Computed values

At the r²SCAN level, a neutral P vacancy (next to 1 Al and 3 In) in In4Ga3AlP8 (Cm) (32-atom cell) shows a mean outward shift of the defect site's first shell of neighbours of -0.193 Å and a largest shift of a host atom of 0.321 Å.
At the r²SCAN level, a neutral Rh antisite on the Hf site in Ni2Rh3Hf3B (P-62m) (27-atom cell) shows a mean outward shift of the defect site's first shell of neighbours of -0.057 Å and a largest shift of a host atom of 0.180 Å.
At the r²SCAN level, a neutral Cl-site vacancy in rocksalt sodium chloride (32-atom cell) shows a mean outward shift of the defect site's first shell of neighbours of -0.007 Å and a largest shift of a host atom of 0.007 Å.
At the GGA-PBEsol level, a neutral Al antisite on the As site (site 4 of 7) in Al8As7Sb (Cm) (32-atom cell) shows a mean outward shift of the defect site's first shell of neighbours of 0.097 Å and a largest shift of a host atom of 0.130 Å.
According to r2SCAN+D3(BJ), a neutral Se antisite on the Te site (next to 3 Pt) in Pt2ZrSe4Te2 (P3m1) (36-atom cell) has a mean outward shift of the defect site's first shell of neighbours of -0.034 Å and a largest shift of a host atom of 0.105 Å.
At the r²SCAN level, a neutral Fr-site vacancy in GaAgFr2F6 (Fm-3m) (30-atom cell) shows a mean outward shift of the defect site's first shell of neighbours of 0.011 Å and a largest shift of a host atom of 0.204 Å.
According to r²SCAN, a neutral Ag-site vacancy (site 1 of 2) in Ag2CaTeSe4 (Imma) (32-atom cell) has a mean outward shift of the defect site's first shell of neighbours of -0.018 Å and a largest shift of a host atom of 0.211 Å.
According to GGA-PBEsol, a neutral Ga-site vacancy in Ga2SrSe2Te2 (Cccm) (28-atom cell) has a mean outward shift of the defect site's first shell of neighbours of -0.167 Å and a largest shift of a host atom of 0.642 Å.
According to r²SCAN, a neutral Mg-on-In antisite in Mg3In (P63/mmc) (24-atom cell) has a mean outward shift of the defect site's first shell of neighbours of -0.003 Å and a largest shift of a host atom of 0.017 Å.
According to r²SCAN, a neutral Ni-site vacancy (next to 11 Ni and 1 Si) in Ni8Si (I4/mmm) (27-atom cell) has a mean outward shift of the defect site's first shell of neighbours of -0.022 Å and a largest shift of a host atom of 0.051 Å.
At the r²SCAN level, a neutral W antisite on the Ta site (next to 1 Nb, 3 Ta and 4 W) in W5Nb2Ta3 (P2/m) (40-atom cell) shows a mean outward shift of the defect site's first shell of neighbours of -0.022 Å and a largest shift of a host atom of 0.029 Å.
At the r²SCAN level, a neutral Se vacancy (site 3 of 3) in Na2Nb2Se3S (P3m1) (32-atom cell) shows a mean outward shift of the defect site's first shell of neighbours of -0.044 Å and a largest shift of a host atom of 0.050 Å.
According to r²SCAN, a neutral Al-site vacancy (next to 10 Al and 2 Mn) in Al5Mn (P-62m) (36-atom cell) (remark: doubtful) has a mean outward shift of the defect site's first shell of neighbours of -0.039 Å and a largest shift of a host atom of 0.180 Å.
At the r²SCAN level, a neutral S vacancy in Sr2Sc2Bi2S (I4/mmm) (35-atom cell) shows a mean outward shift of the defect site's first shell of neighbours of -0.147 Å and a largest shift of a host atom of 0.148 Å.
According to r²SCAN, a neutral P antisite on the Cl site in Cu4La5P4O4Cl2 (I4/mmm) (38-atom cell) has a mean outward shift of the defect site's first shell of neighbours of -0.003 Å and a largest shift of a host atom of 0.090 Å.
According to GGA-PBEsol, a neutral Gd-site vacancy in hexagonal gadolinium trihydride (P-3c1) (24-atom cell) has a mean outward shift of the defect site's first shell of neighbours of 0.311 Å and a largest shift of a host atom of 1.873 Å.
At the r²SCAN level, a neutral As-site vacancy in SrAsH (P21/m) (48-atom cell) shows a mean outward shift of the defect site's first shell of neighbours of -1.526 Å and a largest shift of a host atom of 1.641 Å.
At the r²SCAN level, a neutral Co antisite on the Ni site in Ga6Ni2Co (P-3m1) (36-atom cell) shows a mean outward shift of the defect site's first shell of neighbours of -0.020 Å and a largest shift of a host atom of 0.023 Å.
According to r²SCAN, a neutral Ba vacancy in BaYIn2 (P4/mmm) (32-atom cell) has a mean outward shift of the defect site's first shell of neighbours of -0.075 Å and a largest shift of a host atom of 0.266 Å.
At the r²SCAN level, a neutral Cr-site vacancy in Fe3CrTa2 (R-3m) (24-atom cell) shows a mean outward shift of the defect site's first shell of neighbours of -0.081 Å and a largest shift of a host atom of 0.095 Å.
According to r²SCAN, a neutral Ti-site vacancy (site 3 of 4) in Cu5RuTi6 (Cm) (36-atom cell) has a mean outward shift of the defect site's first shell of neighbours of -0.029 Å and a largest shift of a host atom of 0.322 Å.
At the r²SCAN level, a neutral Pb vacancy (site 1 of 2) in Pb2CdSSe2 (Imm2) (30-atom cell) shows a mean outward shift of the defect site's first shell of neighbours of 0.091 Å and a largest shift of a host atom of 0.256 Å.
At the r²SCAN level, a neutral Ag-site vacancy in In2AgSr (Cmcm) (32-atom cell) shows a mean outward shift of the defect site's first shell of neighbours of -0.072 Å and a largest shift of a host atom of 0.203 Å.
According to r²SCAN, a neutral Hf vacancy (site 1 of 2) in Hf2TiNbN4 (I-4m2) (32-atom cell) has a mean outward shift of the defect site's first shell of neighbours of 0.050 Å and a largest shift of a host atom of 0.145 Å.
According to r²SCAN, a neutral Cu-on-Ni antisite in Co2NiCuAl4 (Amm2) (32-atom cell) has a mean outward shift of the defect site's first shell of neighbours of 0.016 Å and a largest shift of a host atom of 0.033 Å.
At the r²SCAN level, a neutral Mg antisite on the Hg site in HgMgS2 (R-3m) (28-atom cell) shows a mean outward shift of the defect site's first shell of neighbours of -0.061 Å and a largest shift of a host atom of 0.061 Å.
At the r²SCAN level, a neutral Ru-site vacancy in Al3CuNiRu (P3m1) (36-atom cell) shows a mean outward shift of the defect site's first shell of neighbours of -0.015 Å and a largest shift of a host atom of 0.069 Å.
At the r2SCAN+D3(BJ) level, a neutral Sb-site vacancy in Bi2Sb2Se3Te3 (C2/m) (30-atom cell) shows a mean outward shift of the defect site's first shell of neighbours of 0.017 Å and a largest shift of a host atom of 0.146 Å.
At the r²SCAN level, a neutral Ru vacancy in RuAgF6 (R-3) (32-atom cell) shows a mean outward shift of the defect site's first shell of neighbours of 0.513 Å and a largest shift of a host atom of 0.554 Å.
At the r²SCAN level, a neutral Y antisite on the Ru site (site 2 of 2) in AuRu2Y5 (Fmmm) (32-atom cell) shows a mean outward shift of the defect site's first shell of neighbours of 0.226 Å and a largest shift of a host atom of 0.358 Å.
According to r²SCAN, a neutral Ga antisite on the Al site (site 5 of 5) in Al5GaP2As4 (P3m1) (48-atom cell) has a mean outward shift of the defect site's first shell of neighbours of 0.002 Å and a largest shift of a host atom of 0.006 Å.
At the r²SCAN level, a neutral Nb antisite on the W site in WNbTiN3 (P3m1) (24-atom cell) shows a mean outward shift of the defect site's first shell of neighbours of 0.024 Å and a largest shift of a host atom of 0.025 Å.